compound, space group, system, functional, mean distance from Ga to its 10 nearest neighbours [Å]
Ni4AlGaSi2Ge4, P1, 1 + 1 superlattice, DFT-r2SCAN, 2.638